According to DFT-PBEsol, NaAu3TiTe4 [P-43m] has a cell volume per atom of 29.5 Å^3/atom.
According to r2SCAN+rVV10, TaGaSeCl4 [C2] has a cell volume per atom of 26.2 Å^3/atom.
According to LDA+U, AgCuAl2O4 [P-6m2] (-3.6% biaxial strain in the (0001) plane) (remark: without LO-TO splitting) has a highest phonon wavenumber at q = 0 (without LO–TO splitting) of 880 cm⁻¹.
At the DFT-PBEsol level, CoPdNi4 [P3m1] shows a S-wave velocity of the polycrystalline material of 3.192 km s⁻¹ and a Debye temperature ΘD from the average sound velocity of 474.2 K.
According to HISS, TiWAl [P63/mmc] has a calculated bandgap energy of 0.00 eV.
At the SevenNet-l3i5 (machine-learned potential) level, Nb2Si [I4/mcm] shows a cell volume per atom of 16.5 Å^3/atom.
At the vdW-DF2 level, γ-magnesium orthogermanate (-3% uniaxial strain along [001]) shows an E_strained − E_unstrained of 6.093 meV per atom and a uniaxial tensile stress (negative in compression) of -5.888 GPa.
At the DFT-PBEsol level, AuSbO4 [C2/c] shows a lowest optical phonon frequency at Γ (imaginary shown as negative) of 88.29 cm⁻¹, an orientationally averaged electronic relative permittivity εr,∞ of 4.743 and a directionally averaged long-wavelength refractive index of 2.178.
At the DFT-PBEsol level, TiRuFeGe [F-43m] shows a cell volume per atom of 12.7 Å^3/atom.
At the DFT-PBEsol level, BeZn4S3Te2 [R3m] (+1% biaxial strain in the (10-10) plane) shows a lowest optical phonon frequency at Γ (imaginary shown as negative) of 33.55 cm⁻¹.
According to DFT-r2SCAN, Mg2SbAsO6 [Cmcm] has a harmonic mean of the directional hole effective masses of 2.563 m0 and a maximum zone-centre phonon frequency ω_max of the modelled cell of 964.2 cm⁻¹.
According to BEEF-vdW, Fe3N2 [I4/mmm] (remark: not the ground state) has a magnetic moment per atom of 0.00 μB/atom.
At the DFT-PBEsol level, Ba2ZrTiO6 [Fm-3m] shows a cell volume per atom of 13.5 Å^3/atom.
At the TM level, Sc2GaAl2N5 [I-4m2] shows a harmonic mean of the directional hole effective masses of 1.321 m0.
At the DFT-PBEsol level, HfTiMnNi [P4mm] shows a compression modulus of 178 GPa.
At the DFT-HSE06 level, NbMo2W [P4/mmm] shows a calculated bandgap energy of 0.00 eV.
According to DFT-HSE06, Ni4InSb [C2/m] (remark: without LO-TO splitting) has a highest phonon wavenumber at q = 0 (without LO–TO splitting) of 224 cm⁻¹.
According to PET-OMat-S (machine-learned potential), Na2SiSeO6 [R3] has a cell volume per atom of 11.0 Å^3/atom.
According to DFT-r2SCAN, ScSb2 [I4/mcm] has an electronic density of states near the Fermi level (within about 0.2 eV) of 0.632 states/eV per atom, an orientationally averaged unscreened plasma frequency of 4.066 eV, an unscreened plasma energy in the basal plane of 3.110 eV, a c-axis Drude plasma frequency of 5.501 eV, an orientationally averaged ρλ figure of merit of 16.49 10⁻¹⁶ Ω m² and an in-plane ρλ product of 25.58 10⁻¹⁶ Ω m².
At the DFT-HSE06 level, Ba2CaSb2 [P-3m1] (remark: doubtful: it includes the strain energy of another functional's geometry) shows a ΔHf of -1.10 eV per atom.
At the SevenNet-0 (machine-learned potential) level, AgRuAu2 [I-4m2] (remark: doubtful: it relaxed to a cell whose proportions differ from the given one's by over 8%; without LO-TO splitting) shows a highest phonon wavenumber at q = 0 (without LO–TO splitting) of 177 cm⁻¹.
According to DFT-r2SCAN, 2H-silicon carbide [P6_3mc] (-1.6% uniaxial strain along [1-100]) has a lowest optical phonon frequency at Γ (imaginary shown as negative) of 269.8 cm⁻¹, a mean κ_lat (T = 300 K) of 504.0 W m-1 K-1, a κph(300 K) perpendicular to the c axis of 533.6 W m-1 K-1, a c-axis phonon thermal conductivity κph at room temperature of 444.8 W m-1 K-1 and a κl,avg (300 K, no isotope scattering) of 573.7 W m-1 K-1. In experiments on unstrained SiC (6H, P63mc), the thermal conductivity is 4.9 W/(cm K) (298 K) and the thermal conductivity is 273 W/(m K) (single crystal, along c, 300 K, semi-insulating). In experiments on unstrained SiC (α, P63mc), the thermal conductivity is 490 W/(m K) (in the basal plane).
According to evGW0@r2SCAN, Zr2TiSiO8 [C222] has a calculated bandgap energy of 5.03 eV.
According to DFT-PBEsol, SnFe3Ge2 [P6/mmm] has a magnetic moment per atom of 0.56 μB/atom.